Simulation summary

- a-Si3N4 slab carrying 4.3 F and 4.3 NH per nm² of surface, etch step ClF3(g) → ClF2 (on a further N) + F (on the site's own Si), with none of the surface's bonds parted (the first reaction of ClF3 near the Si-N back bond of (*N)SiF3; once the site has reacted with 2 HF), site Si initially bonded to F (1.57 Å), F (1.58 Å), F (1.58 Å) and N (1.67 Å), 1.16 nm² cell: r2SCAN+rVV10 (remark: one patch of a glass that a learned potential made; one site of one small amorphous model; the surface is metastable, as it has a lower form) Hirshfeld charge at the saddle point on the Cl atom taking part in the reaction 0.45 e, Hirshfeld charge at the saddle point on the F atom taking part in the reaction -0.20 e